Crystal & Symmetry & System & Method & Workfunction [eV] \\
\hline
Hf2CoNi6 & - & (001) film, about 12 Å thick (on the ordered crystal's own axes), with Ru for the outermost Ni & TM & 5.14 \\
SrPd2Sb & No. 62 & (100) facet, 11.6 Å slab & HSE06 & 4.15 \\